DFT results

According to PBE, GaPSe4 (I-4) has a calculated E_g of 1.48 eV.
According to SCAN, marcasite-type RuSb2 (Pnnm) (+1.2% biaxial strain in the (001) plane) has an elastic strain energy of 6.110 meV/atom and an average in-plane normal stress (+ tensile, − compressive) of 3.847 GPa.
At the GLLB-SC level, β-quartz SiO2 (+2% biaxial strain in the (0001) plane) (remark: doubtful) shows a directional harmonic mean hole mass ⟨1/m_h*⟩⁻¹ of 3.075 m_0.
At the PBEsol level, Mn2ReCSn (P4/mmm) (-0.5% biaxial strain in the (001) plane) shows a density of states N(E) averaged over approximately E_F ± 0.2 eV of 0.553 states/eV per atom, a spin polarization ratio near the Fermi energy of -26.49 %, a largest atomic spin magnetic moment of 1.328 Bohr magnetons, an elastic strain energy of 1.226 meV/atom and an average in-plane normal stress (+ tensile, − compressive) of -3.020 GPa.